Simulation summary

1. orthorhombic BaYAgSe<sub>2</sub>S(001) surface in #63, terminated by a half layer of BaAgS over Se: r2SCAN+rVV10 surface energy σ 0.80 J/m^2
2. monoclinic PtP<sub>2</sub>O<sub>7</sub> (platinum(IV) pyrophosphate) in #14, neutral vacancy on the phosphorus sublattice (VP), Wyckoff 4e, x = 0.07, y = 0.18, z = 0.32, phosphorus-rich growth conditions: r2SCAN unrelaxed formation energy E<sub>f</sub> 13.65 eV, net magnetic moment change Δμ 1 Bohr magnetons
3. Rh<sub>0.254</sub>Co<sub>0.746</sub> in #225, disordered solid solution: r2SCAN mean abs. μ<sub>spin</sub> in Co spheres 2.06 Bohr magnetons, mean abs. μ<sub>spin</sub> in Rh spheres 0.86 Bohr magnetons
4. monoclinic SrCuScSe<sub>3</sub> in #11, zirconium atom occupying a scandium lattice site (ZrSc), at the chemical potential limit most favorable to the defect: r2SCAN with HSE06 band edges defect formation energy of the +1 charge state for E<sub>F</sub> at the valence band edge -0.41 eV, defect formation energy of the 0 charge state for E<sub>F</sub> at the valence band edge 0.69 eV, defect formation energy of the -1 charge state for E<sub>F</sub> at the valence band edge 2.58 eV
5. monoclinic Al<sub>7</sub>BN<sub>8</sub> in #8, chromium atom occupying an aluminum lattice site (CrAl), site 4b, x/a = 0.34, y/b = 0.24, z/c = 0.17: r2SCAN with HSE06 band edges (3+/2+) charge transition level above the VBM 0.76 eV, (3+/2+) charge transition level below the CBM 4.32 eV, (2+/+) charge transition level above the VBM 1.49 eV, (2+/+) charge transition level below the CBM 3.60 eV, (+/0) charge transition level above the VBM 2.59 eV, (+/0) charge transition level below the CBM 2.49 eV
6. tetragonal rutile stannic oxide, complex of an indium atom occupying a tin lattice site and an aluminum atom occupying a tin lattice site (InSn–AlSn): PBE0 (remark: the host may rearrange around Al_Sn–In_Sn(+1)) pair binding energy (energy cost of separating the pair) for Al<sub>Sn</sub><sup>+</sup> + In<sub>Sn</sub><sup>0</sup> ⇌ (Al<sub>Sn</sub>–In<sub>Sn</sub>)<sup>+</sup> 1.08 eV
7. SrY2S4 in Pnma: r2SCAN d<sub>NN</sub>(Y–S) 2.68 angstrom, d<sub>NN</sub>(Sr–S) 3.09 angstrom
8. SrRhSb in P21/c, (001) surface, ending in Sb over Sr: r2SCAN+rVV10 mean tensile surface stress (τ<sub>11</sub> + τ<sub>22</sub>)/2 1.3 N/m
9. η-Ti3N2 in R-3m, (01-12) surface, ending in Ti over N, Ti and N: r2SCAN vacuum work function 3.33 eV
10. tetragonal Ba<sub>4</sub>Bi<sub>3</sub>O<sub>10</sub>(105) surface in #139, terminated by a half layer of Ba<sub>2</sub>O over O: r2SCAN outward shift δz of outer O atoms with respect to mid-slab -0.43 angstrom
11. cubic Ga<sub>3</sub>AlP<sub>4</sub> in #215, vacancy on the gallium sublattice (VGa): HSE06 (remark: further charges may be stable) (3+/+) charge transition level above the VBM 0.59 eV, (3+/+) charge transition level below the CBM 1.71 eV, (+/2−) charge transition level above the VBM 1.04 eV, (+/2−) charge transition level below the CBM 1.26 eV, (2−/3−) charge transition level above the VBM 1.41 eV, (2−/3−) charge transition level below the CBM 0.89 eV
12. In<sub>2</sub>V<sub>0.125</sub>Ti<sub>0.875</sub>O<sub>5</sub> in #62, disordered solid solution: HSE06 theoretical E<sub>g</sub> 2.32 eV
13. Cu3Au-type HfIr<sub>3</sub>(110) surface, terminated by 2 Ir over HfIr and, on the other side, terminated by HfIr over 2 Ir: r2SCAN mean surface excess energy per unit area 2.97 J/m^2, mean direction-averaged surface stress (tensile positive) 2.1 N/m
14. NbBS in P-3m1: r2SCAN+rVV10 single-layer thickness (outermost atoms, center to center) 6.44 angstrom, monolayer strain on release from the crystal 0.0 %, d<sub>interlayer</sub> (bulk) 9.53 angstrom, shortest interlayer contact 3.60 angstrom
15. triclinic Bi<sub>4</sub>Ru<sub>2</sub>O<sub>11</sub>(010) surface in #2, terminated by BiO over O and Bi: r2SCAN mean tensile surface stress (τ<sub>11</sub> + τ<sub>22</sub>)/2 0.6 N/m
16. monoclinic Y<sub>6</sub>AsP<sub>2</sub>Te<sub>3</sub>(001) surface in #12, terminated by a half layer of Te over 3 Y: r2SCAN+rVV10 surface energy σ 1.17 J/m^2
17. tetragonal Bi<sub>2</sub>O<sub>2</sub>Te (bismuth oxytelluride) in #139: r2SCAN d<sub>NN</sub>(Bi–O) 2.34 angstrom, d<sub>NN</sub>(Bi–Te) 3.44 angstrom
18. alpha-quartz SiO2 in P3221, C on O's site next to N on O's site: r2SCAN (remark: C_O–N_O(-3) may not be converged) metastable (2−/3−) charge transition level above the VBM 5.39 eV
19. tetragonal Ta<sub>2</sub>Co(101) surface in #140, terminated by Ta over Co: r2SCAN mean tensile surface stress (τ<sub>11</sub> + τ<sub>22</sub>)/2 2.6 N/m
20. orthorhombic KCu<sub>2</sub>VS<sub>4</sub>(010) surface in #40, terminated by S over K, from the bulk band edges: HSE06 EA 2.93 eV
21. Si (elemental silicon), complex of an indium substitutional and a gallium substitutional (InSi–GaSi): r2SCAN minimum energy found with respect to the nearest pair for charge -2 and defect–defect distance 3.85 Å -0.27 eV, minimum energy found with respect to the nearest pair for charge -2 and defect–defect distance 4.52 Å -0.38 eV, minimum energy found with respect to the nearest pair for charge -2 and defect–defect distance 5.45 Å -0.39 eV
22. HfZrO4 in Pc, Y on Zr's site next to interstitial H, an ordered alloy: r2SCAN (+/0) charge transition level above the VBM -0.10 eV, (0/2−) charge transition level above the VBM 3.21 eV
23. trigonal SrNi<sub>2</sub>F<sub>6</sub>(10-10) surface in #162, terminated by a half layer of SrF<sub>2</sub> over Ni, from the bulk band edges: r2SCAN+U ionization energy 7.08 eV
24. beta-calcium pentafluoroaluminate(011) surface, terminated by a half layer of F over F: r2SCAN offset of occupied surface levels above the VB edge 0.75 eV, onset of empty surface states below the bulk CB edge 0.35 eV, mean tensile surface stress (τ<sub>11</sub> + τ<sub>22</sub>)/2 1.0 N/m